Calculated properties

## Si on Hf's site near the interface of monoclinic HfO2(001) on amorphous SiO2, 3.9 Å into the monoclinic HfO2 from interface 1, at a site bonded to 7 O
TASK results
remark: one site in one model; a metastable level in HSE06; includes a wider rearrangement of the stack; the same calculation in HSE06 missed its lab check
transition level above valence band of monoclinic HfO2 (+1/0): 0.77 eV